Computed values

amorphous InGaZnO4 of low density (5.53 g/cm³), H atom (neighbours In at 1.82 Å (which has 3 O); nearest O at 2.70 and 2.77 Å) at an O vacancy holding one H (charge -1; as H on metal; the missing O was bonded to 4 In; nearest metals In at 1.9 Å, In at 2.0 Å, In at 2.5 Å, In at 2.7 Å and Ga at 3.6 Å) / HSE06 on r²SCAN geometries (remark: such values missed their lab check, which had only other elements; a learned potential made the glass; metals trap two of the electrons, and in HSE06 such forms are almost never as stable as charge +1; includes a lasting rearrangement of the glass) / electric quadrupole coupling constant C_Q of the ²H nucleus: 0.046 MHz / ηQ: 0.07
In-Ga-Zn oxide (amorphous, 3:1:2 metal atomic ratio), H atom (neighbours Zn at 1.66 Å (which has 3 O), In at 2.02 Å (4 O); nearest O at 2.58 and 2.76 Å) at an O vacancy holding one H (charge +1; as H on metal; the missing O was bonded to 3 In and 1 Zn; nearest metals Zn at 1.8 Å, In at 2.1 Å, In at 2.5 Å, In at 2.6 Å and Zn at 3.6 Å) / DFT (r2SCAN) (remark: such values missed their lab check, which had only other elements; a learned potential made the glass) / electric quadrupole coupling constant C_Q of the ²H nucleus: 0.057 MHz / ηQ: 0.17
In-Ga-Zn oxide (amorphous, 1:2:1 metal atomic ratio), H atom (neighbours Ga at 1.66 Å (which has 3 O), In at 1.93 Å (4 O); nearest O at 2.51 and 2.70 Å) at an O vacancy holding one H (charge +1; as H on metal; the missing O was bonded to 1 In, 1 Ga and 1 Zn; nearest metals Ga at 1.8 Å, In at 2.1 Å, Zn at 2.5 Å, Ga at 2.8 Å and Zn at 3.4 Å) / LAK on r²SCAN geometries (remark: such values missed their lab check, which had only other elements; a learned potential made the glass) / electric quadrupole coupling constant C_Q of the ²H nucleus: 0.060 MHz / ηQ: 0.40
In-Ga-Zn oxide (amorphous, 2:1:1 metal atomic ratio), H atom (of a hydroxyl; nearest O at 0.976 and 2.07 Å; its O has In at 2.14 Å (which has 5 O), In at 2.35 Å (6 O), In at 2.41 Å (6 O)) at interstitial H (charge -1; as a hydroxyl; nearest metals In at 2.4 Å, In at 2.6 Å, Zn at 2.6 Å, In at 2.6 Å and In at 3.3 Å) / HSE06 on r²SCAN geometries (remark: such values missed their lab check, which had only other elements; a learned potential made the glass; it may ionize in a larger cell; metals trap two of the electrons, and in HSE06 such forms are almost never as stable as charge +1) / electric quadrupole coupling constant C_Q of the ²H nucleus: 0.267 MHz / ηQ: 0.01
In-Ga-Zn oxide (amorphous, 5:1:3 metal atomic ratio), H atom (neighbours Ga at 1.65 Å (which has 3 O), In at 1.98 Å (5 O); nearest O at 2.62 and 2.73 Å) at an O vacancy holding one H (charge -1; as H on metal; the missing O was bonded to 2 In, 1 Ga and 1 Zn; nearest metals Ga at 2.0 Å, In at 2.2 Å, In at 2.2 Å, Zn at 2.3 Å and In at 3.4 Å) / DFT (r2SCAN) (remark: such values missed their lab check, which had only other elements; a learned potential made the glass; it may ionize in a larger cell; metals trap two of the electrons, and in HSE06 such forms are almost never as stable as charge +1) / electric quadrupole coupling constant C_Q of the ²H nucleus: 0.070 MHz / ηQ: 0.18
amorphous In2O3, H atom (of a hydroxyl; nearest O at 0.995 and 1.71 Å; its O has In at 2.20 Å (which has 5 O), In at 2.21 Å (5 O), In at 2.62 Å (6 O)) at interstitial H (charge +1; as a hydroxyl; nearest metals In at 2.6 Å, In at 2.7 Å, In at 2.8 Å, In at 2.9 Å and In at 3.1 Å) / HSE06 on r²SCAN geometries (remark: such values missed their lab check, which had only other elements; a learned potential made the glass) / electric quadrupole coupling constant C_Q of the ²H nucleus: 0.208 MHz / ηQ: 0.07
amorphous In-Ga-O with In:Ga = 3:1, H atom (of a hydroxyl; nearest O at 0.983 and 1.77 Å; its O has In at 2.10 Å (which has 4 O), In at 2.21 Å (6 O)) at interstitial H (charge -1; as a hydroxyl; nearest metals In at 2.6 Å, In at 2.8 Å, In at 2.8 Å, In at 2.9 Å and Ga at 3.0 Å) / LAK on r²SCAN geometries (remark: such values missed their lab check, which had only other elements; a learned potential made the glass; the structure isn't a minimum in HSE06; it may ionize in a larger cell; metals trap two of the electrons, and in HSE06 such forms are almost never as stable as charge +1; includes a lasting rearrangement of the glass) / electric quadrupole coupling constant C_Q of the ²H nucleus: 0.235 MHz / ηQ: 0.06
In-Ga-Zn oxide (amorphous, 1:3:2 metal atomic ratio), H atom (neighbours Zn at 1.69 Å (which has 3 O), In at 2.03 Å (5 O); nearest O at 2.42 and 2.56 Å) at an O vacancy holding two H (charge 0; as two H on metals; the missing O was bonded to 1 In, 1 Ga and 2 Zn; nearest metals Zn at 1.7 Å, Ga at 1.9 Å, Zn at 2.3 Å, In at 2.4 Å and Zn at 3.5 Å) / LAK on r²SCAN geometries (remark: such values missed their lab check, which had only other elements; a learned potential made the glass) / electric quadrupole coupling constant C_Q of the ²H nucleus: 0.058 MHz / ηQ: 0.03
In-Ga-Zn oxide (amorphous, 2:2:1 metal atomic ratio), H atom (neighbours In at 1.89 Å (which has 5 O), In at 2.04 Å (5 O), In at 2.22 Å (5 O); nearest O at 2.53 and 2.60 Å) at interstitial H (charge -1; as H on metal; nearest metals In at 1.9 Å, In at 2.0 Å, In at 2.2 Å, Zn at 2.9 Å and Ga at 3.2 Å) / DFT (r2SCAN) (remark: such values missed their lab check, which had only other elements; a learned potential made the glass; usually not the lowest form at this charge) / electric quadrupole coupling constant C_Q of the ²H nucleus: 0.031 MHz / ηQ: 0.77
amorphous In-Zn-O with In:Zn = 1:3, H atom (neighbours Zn at 1.69 Å (which has 3 O), In at 1.87 Å (4 O); nearest O at 2.66 and 2.79 Å) at an O vacancy holding one H (charge +1; as H on metal; the missing O was bonded to 2 In and 2 Zn; nearest metals Zn at 1.8 Å, In at 2.2 Å, In at 2.4 Å, Zn at 2.6 Å and Zn at 3.0 Å) / HSE06 on r²SCAN geometries (remark: such values missed their lab check, which had only other elements; a learned potential made the glass) / electric quadrupole coupling constant C_Q of the ²H nucleus: 0.071 MHz / ηQ: 0.28
In-Ga-Zn oxide (amorphous, 2:1:2 metal atomic ratio), H atom (neighbours Zn at 1.71 Å (which has 3 O), Zn at 1.74 Å (4 O); nearest O at 2.50 and 2.61 Å) at interstitial H (charge -1; as H on metal; nearest metals Zn at 1.7 Å, Zn at 1.7 Å, In at 2.7 Å, In at 3.2 Å and Zn at 3.4 Å) / HSE06 on r²SCAN geometries (remark: such values missed their lab check, which had only other elements; a learned potential made the glass; usually not the lowest form at this charge) / electric quadrupole coupling constant C_Q of the ²H nucleus: 0.038 MHz / ηQ: 0.89
amorphous In-Zn-O with In:Zn = 1:2, H atom (of a hydroxyl; nearest O at 1.004 and 1.64 Å; its O has Zn at 2.04 Å (which has 4 O), In at 2.17 Å (4 O), In at 2.35 Å (6 O)) at an O vacancy holding two H (charge +2; as one H on metal and a hydroxyl; the missing O was bonded to 2 In and 2 Zn; nearest metals Zn at 2.0 Å, In at 2.1 Å, In at 2.6 Å, Zn at 3.0 Å and Zn at 3.0 Å) / HSE06 on r²SCAN geometries (remark: such values missed their lab check, which had only other elements; a learned potential made the glass) / electric quadrupole coupling constant C_Q of the ²H nucleus: 0.187 MHz / ηQ: 0.06
In-Ga-Zn oxide (amorphous, 4:2:3 metal atomic ratio), H atom (neighbours Ga at 1.52 Å (which has 3 O); nearest O at 2.15 and 2.50 Å) at an O vacancy holding one H (charge -1; as H on metal; the missing O was bonded to 2 In and 2 Ga; nearest metals In at 1.5 Å, Zn at 1.7 Å, In at 2.3 Å, Ga at 2.8 Å and Ga at 3.7 Å) / HSE06 on r²SCAN geometries (remark: such values missed their lab check, which had only other elements; a learned potential made the glass; metals trap two of the electrons, and in HSE06 such forms are almost never as stable as charge +1) / electric quadrupole coupling constant C_Q of the ²H nucleus: 0.087 MHz / ηQ: 0.00
amorphous In-Ga-O with In:Ga = 1:1, H atom (neighbours Ga at 1.60 Å (which has 3 O), In at 1.94 Å (4 O); nearest O at 2.58 and 2.74 Å) at an O vacancy holding one H (charge +1; as H on metal; the missing O was bonded to 2 In and 1 Ga; nearest metals Ga at 1.7 Å, In at 2.1 Å, In at 2.8 Å, Ga at 3.1 Å and Ga at 3.2 Å) / HSE06 on r²SCAN geometries (remark: such values missed their lab check, which had only other elements; a learned potential made the glass) / electric quadrupole coupling constant C_Q of the ²H nucleus: 0.084 MHz / ηQ: 0.22
In-Ga-Zn oxide (amorphous, 4:1:1 metal atomic ratio), H atom (neighbours Ga at 1.78 Å (which has 4 O), In at 1.84 Å (5 O); nearest O at 2.47 and 2.48 Å) at an O vacancy holding one H (charge -1; as H on metal; the missing O was bonded to 1 In and 2 Ga; nearest metals Zn at 1.7 Å, In at 1.8 Å, In at 2.3 Å, In at 2.4 Å and Ga at 3.5 Å) / DFT (r2SCAN) (remark: such values missed their lab check, which had only other elements; a learned potential made the glass; metals trap two of the electrons, and in HSE06 such forms are almost never as stable as charge +1) / electric quadrupole coupling constant C_Q of the ²H nucleus: 0.071 MHz / ηQ: 0.16
amorphous In-Zn-O with In:Zn = 5:1, H atom (of a hydroxyl; nearest O at 0.965 and 2.66 Å; its O has Zn at 2.04 Å (which has 4 O), In at 2.20 Å (6 O), Zn at 2.25 Å (4 O)) at interstitial H (charge +1; as a hydroxyl; nearest metals Zn at 2.6 Å, In at 2.7 Å, Zn at 2.8 Å, In at 2.9 Å and In at 3.2 Å) / LAK on r²SCAN geometries (remark: such values missed their lab check, which had only other elements; a learned potential made the glass) / electric quadrupole coupling constant C_Q of the ²H nucleus: 0.309 MHz / ηQ: 0.04
amorphous In-Ga oxide (In:Ga = 2:1), H atom (neighbours In at 1.77 Å (which has 4 O), In at 1.97 Å (5 O); nearest O at 2.50 and 2.76 Å) at an O vacancy holding one H (charge +1; as H on metal; the missing O was bonded to 2 In and 1 Ga; nearest metals In at 1.9 Å, In at 2.1 Å, Ga at 2.6 Å, Ga at 3.1 Å and Ga at 3.3 Å) / HSE06 on r²SCAN geometries (remark: such values missed their lab check, which had only other elements; a learned potential made the glass) / electric quadrupole coupling constant C_Q of the ²H nucleus: 0.068 MHz / ηQ: 0.32
amorphous Ga2O3, H atom (neighbours Ga at 1.62 Å (which has 4 O), Ga at 1.96 Å (4 O); nearest O at 2.41 and 2.41 Å) at interstitial H (charge -1; as H on metal; nearest metals Ga at 1.6 Å, Ga at 2.0 Å, Ga at 2.7 Å, Ga at 2.8 Å and Ga at 3.2 Å) / LAK on r²SCAN geometries (remark: such values missed their lab check, which had only other elements; a learned potential made the glass; usually not the lowest form at this charge) / electric quadrupole coupling constant C_Q of the ²H nucleus: 0.054 MHz / ηQ: 0.56
In-Ga-Zn oxide (amorphous, 2:1:3 metal atomic ratio), H atom (neighbours Zn at 1.59 Å (which has 3 O), Zn at 1.84 Å (4 O); nearest O at 2.75 and 2.89 Å) at an O vacancy holding one H (charge +1; as H on metal; the missing O was bonded to 1 In and 2 Zn; nearest metals Zn at 2.0 Å, Zn at 2.2 Å, In at 2.5 Å, Zn at 3.0 Å and In at 3.1 Å) / HSE06 on r²SCAN geometries (remark: such values missed their lab check, which had only other elements; a learned potential made the glass) / electric quadrupole coupling constant C_Q of the ²H nucleus: 0.061 MHz / ηQ: 0.42
In-Ga-Zn oxide (amorphous, 3:1:1 metal atomic ratio), H atom (neighbours In at 1.79 Å (which has 5 O), Zn at 1.85 Å (4 O); nearest O at 2.42 and 2.48 Å) at interstitial H (charge -1; as H on metal; nearest metals In at 1.8 Å, Zn at 1.9 Å, Ga at 2.7 Å, In at 2.9 Å and In at 3.3 Å) / DFT (r2SCAN) (remark: such values missed their lab check, which had only other elements; a learned potential made the glass; usually not the lowest form at this charge) / electric quadrupole coupling constant C_Q of the ²H nucleus: 0.042 MHz / ηQ: 0.69
In-Ga-Zn oxide (amorphous, 5:1:6 metal atomic ratio), H atom (of a hydroxyl; nearest O at 0.990 and 1.61 Å; its O has Zn at 2.01 Å (which has 4 O), In at 2.17 Å (5 O), Zn at 2.32 Å (5 O)) at interstitial H (charge +1; as a hydroxyl; nearest metals Zn at 2.4 Å, Zn at 2.4 Å, In at 2.5 Å, Zn at 2.8 Å and In at 2.9 Å) / LAK on r²SCAN geometries (remark: such values missed their lab check, which had only other elements; a learned potential made the glass) / electric quadrupole coupling constant C_Q of the ²H nucleus: 0.211 MHz / ηQ: 0.07